With HSE06 hybrid DFT, we obtain for Te_{Ge} in rhombohedral ordered GeTe₀.₅Se₀.₅ [R3m, no. 160] (on the 3a site, fractional coordinates 0, 0, 0.17) an E(0/2-) - E_VBM of 0.27 eV and an E_CBM - E(0/2-) of 0.18 eV.
With r2SCAN+rVV10, we obtain for orthorhombic Rb₃AuBr₆ [Immm, no. 71] an Au-site Vzz of 12.5 ×10²¹ V/m², an asymmetry parameter η of the Au EFG tensor of 0.02, a size of the Au NMR quadrupolar coupling CQ of 165 MHz and a highest-frequency Au NQR line of 82.3 MHz.
Calculations on tetragonal Sr₂IrPt₃Ge₄ [P4̄m2, no. 115] with r2SCAN meta-GGA yield an Ir-site Vzz of -5.17 ×10²¹ V/m² and an asymmetry parameter η of the Ir EFG tensor of 0.00.
With r2SCAN meta-GGA, we obtain for tetragonal Sc₂MnCuC [P4/mmm, no. 123] (remark: With all its spins parallel, the crystal lies 229 meV per spin above this order in r2SCAN, which is far more than in the model. So its spins don't follow the model, and none of these values can be relied on) a ΘCW of 703 K.
With r2SCAN+rVV10, we obtain for orthorhombic ordered AgSn₀.₅Ge₀.₅Te₂ [Fmm2, no. 42] a 55 component of the elastic stiffness tensor in Voigt notation of 15.0 GPa.
Calculations on conduction-band electrons in orthorhombic TaNiB₂ [Pnma, no. 62] with r2SCAN with spin–orbit coupling (remark: The undoped crystal's own electrons and holes change the coefficient by 10 μV/K or more up to 10²¹ per cm³ at 300 K, up to 10²¹ at 600 K and up to 10²¹ at 900 K, and the second set's often at heavier doping and lower temperature too. Those values, of which some even have their sign reversed, hang on the overlap, and on giving electrons and holes the same relaxation time. r2SCAN can close a real gap. HSE06 gives these bands no gap) yield a 600 K Seebeck coefficient when doped to 1e+20 carriers per cubic centimeter of 2 μV K⁻¹ and a 600 K Seebeck coefficient when doped to 1e+21 carriers per cubic centimeter of -1 μV K⁻¹.
With r2SCAN+rVV10, we obtain for the Nb₂₁S₈(110) (I4/m)/As₂Te₃(201) (C2/m) interface (remark: this method failed a lab check: work of separation) a W_sep of 2.96 J m-2.
Calculations on ScMnGa4 [Pmma] with r2SCAN meta-GGA yield a maximum local spin magnetic moment μ_spin within a sphere of 3.59 Bohr magnetons.
Calculations on trigonal Ca₃Mg₂Cu₂Sb₄ [P3̄m1, no. 164] with GW (G0W0@r2SCAN) yield a calculated band gap of 0.8 eV.
Calculations on free holes in tetragonal LaAgSb₂ [P4/nmm, no. 129] with r2SCAN with spin–orbit coupling (remark: The undoped crystal's own electrons and holes change the coefficient by 10 μV/K or more up to 10²¹ per cm³ at 300 K, up to 10²¹ at 600 K and up to 10²¹ at 900 K, and the second set's often at heavier doping and lower temperature too. Those values, of which some even have their sign reversed, hang on the overlap, and on giving electrons and holes the same relaxation time. r2SCAN can close a real gap) yield a 900 K Seebeck coefficient when doped to 1e+18 carriers per cubic centimeter of -29 μV K⁻¹, a 900 K Seebeck coefficient when doped to 1e+19 carriers per cubic centimeter of -29 μV K⁻¹ and a 900 K Seebeck coefficient when doped to 1e+20 carriers per cubic centimeter of -31 μV K⁻¹.
Calculations on holes in NaCuO2 [C2/m] with HSE06 with spin–orbit coupling yield a maximum PF/τ at 300 K of 20 ×10¹⁰ W/(m K² s), a maximum PF/τ at 600 K of 53 ×10¹⁰ W/(m K² s) and a maximum PF/τ at 900 K of 70 ×10¹⁰ W/(m K² s).
With r2SCAN meta-GGA, we obtain for the 197Au Mössbauer spectrum of K2AgAuH6 [I4/mmm] a Mössbauer quadrupole splitting of gold of 7.81 mm/s, an Au-site Vzz of 73.6 ×10²¹ V/m² and an asymmetry parameter η of the Au EFG tensor of 0.00.
With r2SCAN+U, we obtain for monoclinic KV(SO₄)₂ [C2/m, no. 12] (T/K = 300) a single-grain lattice thermal conductivity κl (a axis, 100 nm grain) of 1.9 W/(m K), a b-axis κph within one 100 nm crystallite of 2.9 W/(m K) and a c-axis κph within one 100 nm crystallite of 0.77 W/(m K).
With r2SCAN meta-GGA, we obtain for hexagonal LaRh₃Pt₂ [P6/mmm, no. 191] a Pt-site Vzz of -13.6 ×10²¹ V/m² and an asymmetry parameter η of the Pt EFG tensor of 0.00.
Calculations on tetragonal CaLaAg [I4mm, no. 107] with r2SCAN meta-GGA yield a cohesive energy Ec of 3.11 eV per atom, a DOS at the Fermi level of 0.78 per eV per atom, a bare linear specific-heat coefficient γb of 5.55 mJ/(mol K²) and a crystal density of 5.02 g cm⁻³.
With HSE06 with spin–orbit coupling, we obtain for orthorhombic SrCaZnAsP [Cmc2₁, no. 36] an intrinsic S at 600 K of -293 μV K⁻¹.
Calculations on W_{Mo} in orthorhombic ordered W₀.₅Mo₀.₅O₃ [Amm2, no. 38] (at the allowed chemical potentials that minimize its formation energy) with r2SCAN with HSE06 band edges yield a defect formation energy of the 0 charge state for EF at the valence band edge of 0.03 eV.
Calculations on tetragonal Sc₂Pd₉Au [P4/mmm, no. 123] with r2SCAN meta-GGA yield a size of the Au NMR quadrupolar coupling CQ of 21.1 MHz and a highest-frequency Au NQR line of 10.5 MHz.
Calculations on Sr2CoNbO6 [Fm-3m] (at 600 K) with r2SCAN+U yield a median mean free path of heat carriers of 2.3 nm, a median velocity of the phonons responsible for heat conduction of 3.6 km/s and a median relaxation time τ of the heat carriers of 0.66 ps.
Calculations on free holes in hexagonal CaZnSi [P6₃/mmc, no. 194] with HSE06 with spin–orbit coupling yield a 300 K Seebeck coefficient when doped to 1e+20 carriers per cubic centimeter of 7 μV K⁻¹.
Calculations on the GaP₀.₅Sb₀.₅/AlP₀.₈₁₂₅Sb₀.₁₈₇₅ interface (substrate: AlP₀.₈₁₂₅Sb₀.₁₈₇₅(110)) with HSE06 with spin–orbit coupling (remark: the electron barrier from the first layer into the second and hole barrier from the first layer into the second missed their lab checks) yield a band offset CBM(AlP₀.₈₁₂₅Sb₀.₁₈₇₅) − CBM(GaP₀.₅Sb₀.₅) of -0.160 eV.
With r2SCAN with spin–orbit coupling, we obtain for MoFe3 [P4/mmm] a magnetocrystalline anisotropy coefficient of -0.73 MJ/m³ and an E_MAE of -0.077 meV per magnetic atom.
Calculations on V_{Nb} in monoclinic aluminum niobate (at the allowed chemical potentials that minimize its formation energy) with r2SCAN with HSE06 band edges yield a defect formation energy of the +3 charge state for EF at the valence band edge of 3.97 eV, a defect formation energy of the +2 charge state for EF at the valence band edge of 4.51 eV, a defect formation energy of the +1 charge state for EF at the valence band edge of 5.86 eV, a defect formation energy of the 0 charge state for EF at the valence band edge of 7.07 eV, a defect formation energy of the -1 charge state for EF at the valence band edge of 8.93 eV and a defect formation energy of the -2 charge state for EF at the valence band edge of 11.99 eV.
With r2SCAN shifted to the HSE06 gap with spin–orbit coupling, we obtain for NaBiGeS3 [P21/m] a direct absorption onset at α = 10 μm⁻¹ of 2.10 eV.
With r2SCAN meta-GGA, we obtain for rhombohedral CaMgAu₂ [R3̄m, no. 166] an Au-site Vzz of 14.7 ×10²¹ V/m², an asymmetry parameter η of the Au EFG tensor of 0.00, a size of the Au NMR quadrupolar coupling CQ of 194 MHz and a highest-frequency Au NQR line of 97.1 MHz.
Calculations on monoclinic BaSrIr [P2₁/m, no. 11] with r2SCAN+rVV10 yield a worst-axis ρ0λ of 63.3 ×10⁻¹⁶ Ω m².
Calculations on CrFe5Ni6 [C2/m] with r2SCAN with spin–orbit coupling yield an orbital magnetic moment of chromium with spins along [302] of -0.002 Bohr magnetons and an orbital magnetic moment of chromium with spins along the b axis of -0.003 Bohr magnetons.
With r2SCAN with spin–orbit coupling, we obtain for monoclinic MnCo₅ [C2/m, no. 12] an orbital magnetic moment of manganese with spins along the b axis of 0.020 Bohr magnetons and a μ_orb of Mn (spins ∥ [0.20 0 1]) of 0.016 Bohr magnetons.
Calculations on orthorhombic BaHgGeSe₄ [Ama2, no. 40] with r2SCAN+rVV10 yield a size of the Hg NMR quadrupolar coupling CQ of 219 MHz and a highest-frequency Hg NQR line of 115 MHz.
With HSE06 with spin–orbit coupling, we obtain for electrons in Be2Sn2AsP3 [C2] a 900 K Seebeck coefficient when doped to 1e+18 carriers per cubic centimeter of -630 μV K⁻¹, a 900 K Seebeck coefficient when doped to 1e+19 carriers per cubic centimeter of -433 μV K⁻¹, a 900 K Seebeck coefficient when doped to 1e+20 carriers per cubic centimeter of -246 μV K⁻¹ and a 900 K Seebeck coefficient when doped to 1e+21 carriers per cubic centimeter of -119 μV K⁻¹.
Calculations on N on C's site in Al6C3N2 [R-3m] (site 6c at 0 0 0.13, in the growth that favours it most) with r2SCAN with HSE06 band edges (remark: further charges may be stable; Its formation energy is below zero at every Fermi level, so either the crystal takes up this defect in bulk, or a competing phase that would limit it isn't listed) yield a defect formation energy at mid-gap of -0.88 eV.
Calculations on triclinic Cs₂AcPu₃O₁₂ [P1̄, no. 2] with r2SCAN meta-GGA yield a total spin moment (SOC included) of 2.79 μB per formula unit.